Simulation summary

formula	space group	system	method	result
HfC	Fm-3m, #225	Mn diffusing interstitially	RPBE on r2SCAN geometries	μ(Mn) at the transition state 1.09 Bohr magnetons
AlTa₂C	P6₃/mmc, #194	Mn diffusing interstitially	RPBE on r2SCAN geometries	μ(Mn) at the transition state 2.34 Bohr magnetons
NbC	Fm-3m, #225	vacancy-assisted Mn migration, on the Nb sublattice, in a pair with one Nb vacancy	PBEsol on r2SCAN geometries	Mn magnetic moment in the lowest-energy configuration 2.27 Bohr magnetons
Ti₃SiC₂	P6₃/mmc, #194	vacancy-assisted Mn migration, on the Si sublattice, in a pair with one Si vacancy	optB86b-vdW on r2SCAN geometries	μ(Mn) at the transition state 2.60 Bohr magnetons
GaAs	F-43m, #216	Mn_Ga at the (111) CTB, rotation-type twin, total supercell charge -1	r2SCAN (VASP)	magnetic moment of the manganese atom on the lattice site closest to the fault 4.22 Bohr magnetons; magnetic moment of the manganese atom at a site remote from the fault plane 4.22 Bohr magnetons
TaB₂	P6/mmm, #191	added Mn atom, occupying a B site after displacing its B atom	DFT-r2SCAN	Mn site moment, m(Mn) 0 Bohr magnetons; relaxation volume 18.7 Å3; shortest Mn-B interatomic distance 1.91 Å